Computed values

Crystal, Case, Theory, Remark, Result
carbon on the oxygen site near the interface of a-HfO₂ on a-In₃GaZn₂O₈, 6.4 Å into the amorphous In3GaZn2O8 from interface 2, TASK, one site in one model; one charge is only metastable; the glass itself may hold the carrier; includes a wider rearrangement of the stack; the same calculation in HSE06 missed its lab check, thermodynamic transition level ε(+5/+4) relative to the valence band maximum of amorphous In₃GaZn₂O₈ -0.39 eV
interstitial O near the a-Al₂O₃/a-In₃GaZn₂O₈ interface, "2.2 Å into the amorphous Al2O3 from interface 1, bonded to 1 Al + 1 In + 1 O at charge +2, bonded to 2 Al + 1 In at charge -2", r2SCAN, one site in one model; the glass itself may hold the carrier; not converged with the cell's size; the same calculation in HSE06 missed its lab check, thermodynamic transition level ε(0/-1) relative to the valence band maximum of amorphous In₃GaZn₂O₈ 0.90 eV